Simulation summary

## rutile SnO2, Al-Sb pair (Al_Sn–Sb_Sn), charge +1, spin 1/2, about C1 symmetry, nucleus: Sn with 6 O at 2.03 to 2.22 Å, 2.22 Å from the atom with the most spin, the higher in isotropic coupling's size of 2 such
DD-PBE0 on HSE06 geometries results
remark: the isotropic part lacks core polarization
isotropic ¹¹⁹Sn hyperfine coupling a: 109 MHz
axial ¹¹⁹Sn hyperfine coupling b (A∥ = a + 2b): 6.25 MHz

## monoclinic HfO2 [P21/c], La on Hf's site next to Sn on Hf's site, charge 0, spin 1/2, about C1 symmetry, nucleus: Sn with 6 O at 2.00 to 2.13 Å, part of the defect, 2.79 Å from the atom with the most spin
DD-PBE0 on HSE06 geometries results
remark: the isotropic part lacks core polarization
isotropic ¹¹⁹Sn hyperfine coupling a: 73.5 MHz
axial ¹¹⁹Sn hyperfine coupling b (A∥ = a + 2b): 3.75 MHz